First-principles data

## GaNbO4 in P2/c
HSE06 results
ΔH_f: -2.4 eV atom⁻¹

## hexagonal NdRhSn in P-62m, hexagonal
r²SCAN results
transport spin polarization (negative if minority spins dominate): 0.00 %
ħω_p (minimum over directions): 2.67 eV
intraband plasma frequency maximised over crystal directions: 3.30 eV
resistivity–mean free path product: 19.8 10⁻¹⁶ Ω m²
minimum ρλ over the transport axes: 15.2 10⁻¹⁶ Ω m²
worst-axis ρλ product: 23.4 10⁻¹⁶ Ω m²

## hexagonal Ti6Ru6GeAsP4 in P-62m, hexagonal
r2SCAN+rVV10 results
average volume per atom: 14 Å^3/atom

## KCuCl4 in I4/mcm
r2SCAN+U+rVV10 results
average volume per atom: 26 Å^3/atom